- ScTa2C3 (space group C2/m): r²SCAN shear modulus 216 GPa, Young's modulus 514 GPa
- CsTa28Nb16Bi8 (space group Amm2, no. 38): r²SCAN elongation of the equilibrium shape 1, flatness of the equilibrium shape 12.70, share of the equilibrium shape on its main form of face 88 %, mean surface energy of the equilibrium shape 0.33 J/m², sphericity of the equilibrium shape 0.38
- SrLaMg2O3F3 (space group Pmc2_1, no. 26), (100) slab: r²SCAN ionization potential 3.8 eV
- KZr6C2 (space group P-3m1, no. 164): a learned potential, on a structure that the potential relaxed and DFT didn't volume by a learned potential, on a structure that it relaxed and DFT didn't 20.99 Å³ per atom, formation energy by a learned potential, on a structure that it relaxed and DFT didn't -0.354 eV per atom, energy above rivals by a learned potential, on a structure that it relaxed and DFT didn't 149 meV per atom